Within r2SCAN+rVV10, the band of the antisymmetric C-H stretch of CH3 bonded to Si (6 modes per cell) at the reacting site before the step O-SiMe3* + Sn(NMe2)4 → O-Sn(NMe2)3* + SiMe3(NMe2) (earlier: SiMe3(NMe2) binds at O-H and loses NMe2 as HNMe2) on (101)-oriented alpha-cristobalite SiO₂ with 4.9 Q3 Si-OH surface sites per nm² (cell area 1.6 nm²) is found to have a mean length of the stretching bonds of 1.095 Å and a Cartesian force constant between the bond's two atoms (along the bond) of 30.0 eV/Å².
Within r2SCAN+rVV10, the band of the O-H stretch of hydrogen-bonded OH bonded to two Al (one mode per cell) at the reacting site after the step O-H* + HfCl4 → O-HfCl3* + HCl on hydroxyl-terminated α-Al₂O₃(0001) (15.3 μ-OH/nm²) (cell area 1.4 nm²) (remark: the product may have lower forms) is found to have a mean length of the stretching bonds of 0.964 Å, a Cartesian force constant between the bond's two atoms (along the bond) of 47.2 eV/Å² and a hydrogen-bond length from H to Cl of 2.24 Å.
The band of the Ru-O stretch of O bonded to two Ir and Ru (one mode per cell) at the reacting site after the step RuCp2 → Ru(C5H5)* + C5H5* on O/Ir(111) at θ = 1/4 ML, fcc hollow sites, (2×2) (cell area 1.0 nm²) was studied in r2SCAN+rVV10 (remark: the product may have lower forms), where its mean length of the stretching bonds equals 1.983 Å and its Cartesian force constant between the bond's two atoms (along the bond) equals 8.1 eV/Å².
Within PBEsol, the band of the Hf-O stretch of O bonded to Hf and Si (mixed with the antisymmetric Hf-O stretch of O bonded to three Hf and Si; one mode per cell) at the reacting site after the step O-H* + Si2Cl6 → O-Si(SiCl3)Cl2* + HCl (SiCl3 = trichlorosilyl) on hydroxylated (1̄11)-oriented monoclinic HfO₂ surface with 2.3 × 10¹⁴ terminal and 2.3 × 10¹⁴ bridging OH per cm² (cell area 1.3 nm²) (remark: the product may have lower forms) is found to have a mean length of the stretching bonds of 2.065 Å.
Within rev-vdW-DF2, the band of the symmetric Ru-C stretch of CH bonded to two C and Ru (mixed with the symmetric Mo-Ru stretch of Ru bonded to five C and four Mo; one mode per cell) at the reacting site after the step RuCp2 → Ru(C5H5)* + C5H5* on adsorbate-free Mo(110) (cell area 1.1 nm²) (remark: the product may have lower forms) is found to have a mean length of the stretching bonds of 2.315 Å.
The band of the antisymmetric N-H stretch of NH2 bonded to Hf (3 modes per cell) at the reacting site after the step N-HfCl(NH2)2* + NH3 → N-Hf(NH2)3* + HCl (earlier: HfCl4 binds at N-H and loses Cl as HCl, then NH3 replaces the grafted group's Cl with NH2, releasing HCl (twice)) on (0001)-oriented β-Si₃N₄ with 6.0 NH₂ and 6.0 NH surface species per nm² (cell area 1.5 nm²) was studied in r2SCAN+rVV10 (remark: the product may have lower forms), where its mean length of the stretching bonds equals 1.013 Å and its Cartesian force constant between the bond's two atoms (along the bond) equals 41.3 eV/Å².
The band of the symmetric Ru-N stretch of N bonded to two C and two Ru (mixed with the motion of the slab's own bonds; one mode per cell) at the reacting site before the step NMe2* → MeN=CH2* + H* (earlier: NMe2 is adsorbed alone) on adsorbate-free Ru(0001) (cell area 1.0 nm²) was studied in PBEsol, where its mean length of the stretching bonds equals 2.118 Å.
The band of the Hf-O stretch of O bonded to Ge and Hf (mixed with the motion of the slab's own bonds; Ge-O stretch of O bonded to Ge and Hf; 2 modes per cell) at the reacting site after the step O-H* + Hf(NEtMe)4 → O-Hf(NEtMe)3* + HNEtMe on Ge(100)-(2×1) with 0.5 ML OH and 0.5 ML H (one of each on every dimer, OH all on one side of the row) (cell area 1.3 nm²) was studied in r2SCAN+rVV10 (remark: the product may have lower forms), where its mean length of the stretching bonds equals 1.952 Å, its Cartesian force constant between the bond's two atoms (along the bond) equals 18.9 eV/Å² and its share of the named motion in the band equals 19 %.
The band of the Si-O stretch of O bonded to Ga and Si (mixed with the Ga-O stretch of O bonded to Ga and Si; one mode per cell) at the reacting site before the step O-H* + O-SiH2(NHtBu)* → (O)2SiH2* + tBuNH2 (earlier: SiH2(NHtBu)2 binds at O-H and loses NHtBu as tBuNH2) on InGaZnO₄ (amorphous, surface OH: 6.9 nm⁻²) (cell area 1.2 nm²) was studied in rev-vdW-DF2 (remark: one small patch, and a learned potential made the glass), where its mean length of the stretching bonds equals 1.639 Å.
The band of the Al-O stretch of OH bonded to Al (mixed with the bend of OH bonded to Al; motion of the slab's own bonds; 4 modes per cell) at the reacting site before the step O-H* + MoO2Cl2 → O-MoO2Cl* + HCl on AlN(101̄0) surface with each top-layer Al capped by one OH and each top-layer N by one H (cell area 0.9 nm²) was studied in rev-vdW-DF2, where its mean length of the stretching bonds equals 1.752 Å.
Within rev-vdW-DF2, the band of the antisymmetric Si-C stretch of CH3 bonded to Si (mixed with the rock of CH3 bonded to Si; 2 modes per cell) at the reacting site after the step Si-H* + SiMe3(NMe2) → Si-SiMe3* + HNMe2 on Si(100)-(2×1):H with one H bonded to each Si of every dimer (cell area 1.2 nm²) (remark: the product may have lower forms) is found to have a mean length of the stretching bonds of 1.886 Å.